DFT results

When a vacuum-separated Hf₀.₅Zr₀.₅O₂ (1̄11) slab containing 5 cation layers and constructed from the monoclinic structure (space group P21/c) (hafnium and zirconium occupying alternate planes, 1 HCl added to each face of the 44 Å² cell) is calculated with r²SCAN+rVV10 (remark: not checked against measurements), the average cation Bader charge in cation layer 1 from the surface (averaged over both surfaces) is 2.65 e, the average cation Bader charge in cation layer 2 from the surface (averaged over both surfaces) is 2.67 e and the average cation Bader charge in cation layer 3 from the surface (averaged over both surfaces) is 2.66 e.
We ran r²SCAN+rVV10 on a slab model of the tetragonal ZrO₂ (112) surface (P42/nmc, free-standing, 8 cation layers) (orientation given for a 3.6 × 3.6 × 5.2 Å bulk cell, top and bottom each with 2 × (O exchanged for 2 F) per 37 Å²) (remark: not checked against measurements) and found that its average cation Bader charge in cation layer 1 from the surface (averaged over both surfaces) is 2.73 e, its average cation Bader charge in cation layer 2 from the surface (averaged over both surfaces) is 2.70 e, its average cation Bader charge in cation layer 3 from the surface (averaged over both surfaces) is 2.68 e and its average cation Bader charge in cation layer 4 from the surface (averaged over both surfaces) is 2.68 e.